Crystal, Space group, Method, Crystal density [g/cm^3], E_hull (compound itself excluded from the hull) [meV per atom], lab value
VOCl, Pmmn, r2SCAN+U, 3.31, -33, "density 3.44 g/cm³ (FeOCl type, 293 K, pycnometry)"